Simulation summary

arsenopyrite-type RhP₂ by HSE06 hybrid DFT => theoretical smallest direct band-gap energy Eg,dir 1.15 eV
KGaSbH (space group P3m1) by HSE06 hybrid DFT => theoretical smallest direct band-gap energy Eg,dir 1.52 eV
DySBr (space group Pmmn) by HSE06 hybrid DFT (remark: 4f levels left out) => theoretical smallest direct band-gap energy Eg,dir 3.78 eV
CsSbO₂ (space group P-4) by HSE06 hybrid DFT => theoretical smallest direct band-gap energy Eg,dir 3.99 eV
InCd₂YS₄ (space group P-3m1) by HSE06 hybrid DFT => theoretical smallest direct band-gap energy Eg,dir 1.95 eV, D_calc 4.47 g/cm^3, E_hull (compound itself excluded from the hull) 65 meV/atom
ordered Mg₀.₅Hg₀.₅O (space group R-3m) by HSE06 hybrid DFT => theoretical smallest direct band-gap energy Eg,dir 3.65 eV
Rb2AgCuI4 (space group I-42m) by r2SCAN meta-GGA => theoretical smallest direct band-gap energy Eg,dir 2.58 eV
NiSiSe (space group Pca2₁) by r2SCAN meta-GGA => theoretical smallest direct band-gap energy Eg,dir 0.62 eV
LaPbOF₃ (space group R3m) by HSE06 hybrid DFT => theoretical smallest direct band-gap energy Eg,dir 5.26 eV
Ti₂MgCaN₄ (space group R-3m) by HSE06 hybrid DFT => theoretical smallest direct band-gap energy Eg,dir 2.50 eV
BaCsH₃ (space group P4/mbm) by r2SCAN+rVV10 => theoretical smallest direct band-gap energy Eg,dir 2.43 eV
MgBa₂TeO₆ (space group Fm-3m) by r2SCAN meta-GGA => theoretical smallest direct band-gap energy Eg,dir 2.91 eV
Ca2ScAsO6 (space group R-3) by r2SCAN meta-GGA => theoretical smallest direct band-gap energy Eg,dir 4.26 eV
CaCN₂ (space group P6₃/mmc) by HSE06 hybrid DFT => theoretical smallest direct band-gap energy Eg,dir 4.80 eV
Nb₅LaK₂O₁₅ (space group P4/mbm) by HSE06 hybrid DFT => theoretical smallest direct band-gap energy Eg,dir 3.69 eV
SbF₃ (space group Ama2) by r2SCAN meta-GGA => theoretical smallest direct band-gap energy Eg,dir 5.53 eV